V in Pmma, (210) surface, ending in V over V by r2SCAN meta-GGA => outward relaxation of surface V atoms relative to the slab center -0.10 Å
rutile tin dioxide in #136, gallium substitutional on tin complexed with a fluorine substitutional on oxygen by r2SCAN meta-GGA => lowest energy found at a separation of 3.61 Å relative to the nearest-neighbor pair (charge state 0) 0.43 eV, lowest energy found at a separation of 3.81 Å relative to the nearest-neighbor pair (charge state 0) 0.50 eV, lowest energy found at a separation of 4.26 Å relative to the nearest-neighbor pair (charge state 0) 0.47 eV, lowest energy found at a separation of 4.67 Å relative to the nearest-neighbor pair (charge state 0) 0.43 eV, lowest energy found at a separation of 4.83 Å relative to the nearest-neighbor pair (charge state 0) 0.46 eV
Sr$_7$GeN$_6$ in #60, strontium vacancy, 8d: 0.04, 0.24, 0.52 by r2SCAN with HSE06 band edges => emission bandwidth at room temperature for electron capture by a center of charge -1 0.36 eV
Ga$_2$TeSe$_4$ in #87, gallium vacancy, at the defect's most favorable μ limit by r2SCAN+rVV10 with HSE06 band edges (remark: further charges may be stable) => formation energy (E$_F$ = E$_g$/2) 0.38 eV
BaSb$_2$Se$_4$ in #14, fluorine substitutional on selenium, 4e site at (0.23, 0.16, 0.57), most favorable growth conditions for the defect by r2SCAN+rVV10 with HSE06 band edges => formation energy (E$_F$ = E$_g$/2) 1.19 eV
ZnInVF6 in C2, (001) surface, ending in half a plane of In over 3 F by r2SCAN+U => magnetic moment within the atomic spheres of the uppermost V atoms 1.52 μB
(110) ordered HgSn0.5Si0.5P2 surface in No. 82, outermost layer HgSiP2, subsurface P, from the bulk band edges by HSE06 hybrid DFT => electron affinity (EA) 4.44 eV
Mg2P2Se6 in R-3, S on Se's site, in the growth that favours it most by r2SCAN+rVV10 with HSE06 band edges (remark: further charges may be stable) => formation energy (E$_F$ = E$_g$/2) 0.03 eV
Chevrel-phase BaMo$_6$S$_8$, dilute Si impurity by r2SCAN meta-GGA (remark: it replaces S; with a chemical potential of -1.56 eV for the replaced atom) => ΔH$_{sol}$ (elemental solute reference) 1.17 eV
SnS0.625Se0.375 in Pnma, random alloy by r2SCAN+rVV10 => alloy formation energy relative to the end members 3.9 meV per atom, interaction parameter Ω 0.034 eV per shared site, mass per unit volume 5.45 g/cc, deviation from Vegard's law, (V − V$_{Vegard}$)/V$_{Vegard}$ 0.4 %
4H-SiC in P63mc, P on Si's site next to a vacancy of Si by r2SCAN meta-GGA (remark: P_Si–v_Si(+1) can rearrange into a lower defect; P_Si–v_Si can rearrange into a lower defect) => (1+/0) thermodynamic transition level above the valence band edge 0.44 eV
Ag2BeSnS4 in I-4, Be on Sn's site, in the growth that favours it most by r2SCAN with HSE06 band edges (remark: further charges may be stable) => formation energy (E$_F$ = E$_g$/2) 1.51 eV
AgCuAl$_2$Se$_4$(001) surface in #121, terminated by Ag (out of AgCu), with 2 Se beneath, from the bulk band edges by r2SCAN meta-GGA => ionization potential 4.56 eV
ordered Zr$_{0.5}$Ti$_{0.5}$O$_2$ in #13, titanium vacancy by HSE06 hybrid DFT => (4+/3+) thermodynamic transition level above the valence band edge 1.00 eV, (4+/3+) thermodynamic transition level below the conduction band edge 3.75 eV, (0/4−) thermodynamic transition level above the valence band edge 2.20 eV, (0/4−) thermodynamic transition level below the conduction band edge 2.54 eV
CaCu$_2$S$_2$ in #164, fluorine substitutional on sulfur by r2SCAN with HSE06 band edges => spectral width of the emission at room temperature (h⁺ capture, initial q = -1) 0.39 eV
Zr$_2$AsS$_2$ in #166 by r2SCAN+rVV10 => energy of exfoliation 20.2 meV/Å^2, E$_{exfoliation}$ 49 meV per atom, N(E$_F$) of the monolayer 0.41 per eV per atom, work function W of the 2D sheet 5.33 eV, layer thickness between outermost atomic planes 6.10 Å
smirnite (Bi$_2$O$_2$(TeO$_3$)), bismuth vacancy, growth environment most conducive to this defect, lattice site 4c (0.38, 0.25, 0.48) by r2SCAN+rVV10 with HSE06 band edges (remark: further charges may be stable) => charge-state +2 formation energy (E$_F$ at the VB maximum) 3.03 eV, charge-state +1 formation energy (E$_F$ at the VB maximum) 3.30 eV, charge-state 0 formation energy (E$_F$ at the VB maximum) 4.53 eV, charge-state -1 formation energy (E$_F$ at the VB maximum) 5.75 eV, charge-state -3 formation energy (E$_F$ at the VB maximum) 8.30 eV
ordered Ba$_{0.5}$Ca$_{0.5}$CO$_3$ in #150, chlorine substitutional on oxygen, 6g site at (0.18, 0.65, 0.18) by HSE06 hybrid DFT => (1+/1−) thermodynamic transition level above the valence band edge 3.19 eV, (1+/1−) thermodynamic transition level below the conduction band edge 2.91 eV
ordered Cd$_{0.75}$Zn$_{0.25}$Te in #121 by r2SCAN+rVV10 => NN Zn–Te separation 2.64 Å, NN Cd–Te separation 2.81 Å
cadmium tetraphosphide (CdP$_4$) in #14, oxygen substitutional on phosphorus, Wyckoff 4e, x = 0.26, y = 0.21, z = 0.75 by DD-RSH-CAM => (1+/1−) thermodynamic transition level above the valence band edge 0.37 eV, (1+/1−) thermodynamic transition level below the conduction band edge 0.61 eV
IrV$_3$O$_9$ in #15, silicon substitutional on vanadium, site (0.12, 0.1, 0.18), multiplicity 8, Wyckoff letter f by HSE06 hybrid DFT (remark: further charges may be stable) => (0/1−) thermodynamic transition level above the valence band edge 0.63 eV, (0/1−) thermodynamic transition level below the conduction band edge 1.03 eV
layered LiRhO$_2$(10$\bar{1}$7) surface, terminated by half a layer of Li, with O beneath by r2SCAN meta-GGA => surface formation energy 1.28 J m⁻²
La$_3$MgBi$_5$(0001) surface in #193, terminated by half a layer of MgBi$_2$, with La$_3$Bi$_3$ beneath by r2SCAN+rVV10 => mean of the two principal surface stresses (tension positive) 0.4 N/m
Ca$_5$MnO$_6$(201) surface in #12, terminated by half a layer of Mn, with O beneath, from the bulk band edges by r2SCAN+U => electron affinity (EA) 0.26 eV